Simulation summary

crystal	functional	remark	bond cleavage energy at 0 K [eV]
gas-phase dissociation Ta(NtBu)Cl3 → Ta(NtBu)Cl2 + Cl	B2GP-PLYP-D3(BJ)//ωB97X-D3(BJ)	not checked against measurements	5.01